Calculated properties

| formula | space group | system | functional | remark | result |
|---|---|---|---|---|---|
| Ge2SSe | - | free-standing 2D crystal | revPBE | doubtful | EA 3.1 eV |
| B2 IrAl(110) slab | - | 16.9 Å thick film | GGA-PBE | - | calculated bandgap 0.0 eV |
| Hf2ZrSe6 | P-3m1 | P substituting for Se (site 1 of 3), 1 in 24 | HSE | doubtful | total magnetization of the cell 0.499 μ_B; largest local magnetic moment (spin contribution) 0.087 μ_B |
| KSbO3 | R-3 | (10-11) surface, 18.2 Å film | GGA-PBEsol | - | E_vac − E_VBM 4.8 eV |
| BiSbSe2Te | - | P substituting for Te in a sheet, 1 in 7 | DFT-LDA | doubtful: it includes the strain energy of another functional's geometry | substitutional energy 1.4 eV |
| MgYGa(10-10) slab | P-62m, hexagonal | 12.3 Å thick film | DFT-LDA | - | surface energy per unit area 1.5 J m⁻² |
| δ′-niobium nitride(11-20) slab | - | 7.5 Å thick film | r²SCAN+D3(BJ) | - | surface energy per unit area 3.4 J m⁻² |
| CaFeCoP2(100) slab | I-4m2, tetragonal | 5.7 Å thick film | DFT-LDA | doubtful | calculated bandgap 0.0 eV |
| NiTeSe(11-20) slab | P3m1, trigonal | 5.5 Å thick film | MACE-MPA-0 (machine-learned potential) | - | surface energy per unit area 0.5 J m⁻² |
| Ga4N3P | P3m1, trigonal | Ge_P center, site fraction 1/4 | SevenNet-0 (machine-learned potential) | - | substitutional energy 0.8 eV |
| W3MoSe8 | P-6m2, hexagonal | Va_Se^{0} center (site 1 of 4), 36-atom supercell, referenced to the pure elements | r²SCAN+rVV10 | doubtful: it includes the strain energy of another functional's geometry | E_form 3.2 eV |
| In5AlP6 | P-4m2, tetragonal | - | r²SCAN+D4 | - | calculated widest band gap in the vicinity of the Fermi level 1.447 eV; calculated ε(lowest unoccupied) − ε(highest occupied) 1.447 eV |
| ScGe2NbO8 | I-4 | neutral Nb-on-Ge antisite (site 1 of 2), 24-atom cell | r²SCAN | - | calculated widest band gap in the vicinity of the Fermi level 2.976 eV; calculated ε(lowest unoccupied) − ε(highest occupied) 0.000 eV |
| Hg2SeTe(11-20) slab | P3m1, trigonal | 6.9 Å thick film | GGA-PBE | - | EA 4.4 eV |
| InGaAlAs3(11-20) slab | P3m1, trigonal | 6.2 Å thick film | GGA-PBEsol | - | surface energy per unit area 0.7 J m⁻² |
| TiSnO4 | I-4m2, tetragonal | - | DFT-LDA | - | mean atomic volume 12 Å^3/atom |